Computed values

crystal & space group & functional & result \\
\hline
Sc6Au2CO & Fm-3m & DFT-r2SCAN & number of electrons in occupied 2p states per O atom 5.0; occupied O 2p band center relative to the Fermi level -6.71 eV \\
YPdAgAu & F-43m & DFT-r2SCAN & number of electrons in occupied 4d states per Y atom 2.1; occupied Y 4d band center relative to the Fermi level -2.95 eV; number of electrons in occupied 4d states per Pd atom 9.4; occupied Pd 4d band center relative to the Fermi level -2.69 eV; number of electrons in occupied 4d states per Ag atom 9.8; occupied Ag 4d band center relative to the Fermi level -4.69 eV \\
Ba$_2$Ge$_3$Si & Fmmm, #69 & DFT-r2SCAN & number of electrons in occupied 5p states per Ba atom 6.0; occupied Ba 5p band center relative to the Fermi level -13.65 eV; number of electrons in occupied 4s states per Ge atom 1.6; occupied Ge 4s band center relative to the Fermi level -8.29 eV; number of electrons in occupied 4p states per Ge atom 3.2; occupied Ge 4p band center relative to the Fermi level -2.71 eV \\
Ni$_2$Rh & C2/c, #15 & DFT-r2SCAN & number of electrons in occupied 3d states per Ni atom 8.7; occupied Ni 3d band center relative to the Fermi level -2.26 eV; number of electrons in occupied 4d states per Rh atom 8.3; occupied Rh 4d band center relative to the Fermi level -3.09 eV \\
Nd$_2$AlO$_3$N & I4mm, #107 & DFT-r2SCAN & number of electrons in occupied 5d states per Nd atom 1.3; Nd 5d-band center vs. VBM (occupied states) -2.98 eV; number of electrons in occupied 3p states per Al atom 0.7; Al 3p-band center vs. VBM (occupied states) -5.00 eV; number of electrons in occupied 2p states per O atom 5.0; O 2p-band center vs. VBM (occupied states) -3.71 eV \\
Rb$_3$USb$_3$Se$_8$ & R$\bar{3}$m, #166 & r²SCAN+rVV10 & number of electrons in occupied 4p states per Rb atom 6.0; Rb 4p-band center vs. VBM (occupied states) -11.52 eV; number of electrons in occupied 6d states per U atom 2.4; number of electrons in occupied 5f states per U atom 2.9; U 5f-band center vs. VBM (occupied states) -0.62 eV; number of electrons in occupied 5s states per Sb atom 2.0 \\
C$_3$H$_6$Br$_2$Cu$_2$N$_6$ & P2$_1$/m, #11 & r²SCAN+rVV10 & number of electrons in occupied 3d states per Cu atom 9.8; Cu 3d-band center vs. VBM (occupied states) -0.98 eV; number of electrons in occupied 2p states per C atom 1.8; C 2p-band center vs. VBM (occupied states) -7.66 eV; number of electrons in occupied 2p states per N atom 3.7; N 2p-band center vs. VBM (occupied states) -5.82 eV \\
Sr$_2$Pd$_4$SnSi$_3$ & P$\bar{4}$m2, #115 & DFT-r2SCAN & number of electrons in occupied 4d states per Pd atom 9.3; occupied Pd 4d band center relative to the Fermi level -3.69 eV; number of electrons in occupied 5s states per Sn atom 1.5; occupied Sn 5s band center relative to the Fermi level -7.62 eV; number of electrons in occupied 5p states per Sn atom 2.8; occupied Sn 5p band center relative to the Fermi level -3.19 eV \\
Ag12InAl3 & P4/mmm & DFT-r2SCAN & number of electrons in occupied 4d states per Ag atom 9.8; occupied Ag 4d band center relative to the Fermi level -5.25 eV; number of electrons in occupied 5s states per In atom 1.4; occupied In 5s band center relative to the Fermi level -6.06 eV; number of electrons in occupied 5p states per In atom 2.6; occupied In 5p band center relative to the Fermi level -3.41 eV \\
Nb$_4$Mo$_3$Cr & P4/mmm, #123 & DFT-r2SCAN & number of electrons in occupied 4d states per Nb atom 4.2; occupied Nb 4d band center relative to the Fermi level -2.11 eV; number of electrons in occupied 4d states per Mo atom 5.3; occupied Mo 4d band center relative to the Fermi level -2.03 eV; number of electrons in occupied 3d states per Cr atom 5.1; occupied Cr 3d band center relative to the Fermi level -1.52 eV \\
C$_{20}$H$_{16}$Cl$_2$N$_4$O$_8$Pt & P$\bar{1}$, #2 & r²SCAN+rVV10 & number of electrons in occupied 2p states per C atom 2.8; C 2p-band center vs. VBM (occupied states) -4.92 eV; number of electrons in occupied 2p states per O atom 4.7; O 2p-band center vs. VBM (occupied states) -2.85 eV; number of electrons in occupied 3p states per Cl atom 1.4; Cl 3p-band center vs. VBM (occupied states) -7.41 eV \\
Y$_7$MnBr$_{12}$ & R$\bar{3}$, #148 & r²SCAN+rVV10 & number of electrons in occupied 4d states per Y atom 1.8; Y 4d-band center vs. VBM (occupied states) -2.82 eV; number of electrons in occupied 3d states per Mn atom 5.6; Mn 3d-band center vs. VBM (occupied states) -2.44 eV; number of electrons in occupied 4p states per Br atom 5.4; Br 4p-band center vs. VBM (occupied states) -5.22 eV \\
RbCuCl3 & C2/c & r²SCAN+U+rVV10 & number of electrons in occupied 4p states per Rb atom 6.0; Rb 4p-band center vs. VBM (occupied states) -8.93 eV; number of electrons in occupied 3d states per Cu atom 9.3; Cu 3d-band center vs. VBM (occupied states) -3.36 eV; number of electrons in occupied 3p states per Cl atom 5.6; Cl 3p-band center vs. VBM (occupied states) -1.83 eV \\
Ca$_2$NiSi$_2$ & C2/m, #12 & DFT-r2SCAN & number of electrons in occupied 3d states per Ni atom 8.9; occupied Ni 3d band center relative to the Fermi level -2.12 eV; number of electrons in occupied 3p states per Si atom 3.5; occupied Si 3p band center relative to the Fermi level -2.40 eV \\
AgSbF$_6$ & P4$_2$/mcm, #132 & DFT-r2SCAN & number of electrons in occupied 4d states per Ag atom 9.9; Ag 4d-band center vs. VBM (occupied states) -0.39 eV; number of electrons in occupied 5s states per Sb atom 0.6; Sb 5s-band center vs. VBM (occupied states) -9.32 eV; number of electrons in occupied 5p states per Sb atom 0.8; Sb 5p-band center vs. VBM (occupied states) -6.16 eV \\
Y$_5$Pd$_4$Si$_6$ & Immm, #71 & DFT-r2SCAN & number of electrons in occupied 4d states per Y atom 2.1; occupied Y 4d band center relative to the Fermi level -2.61 eV; number of electrons in occupied 4d states per Pd atom 9.2; occupied Pd 4d band center relative to the Fermi level -3.74 eV; number of electrons in occupied 3p states per Si atom 3.0; occupied Si 3p band center relative to the Fermi level -3.10 eV \\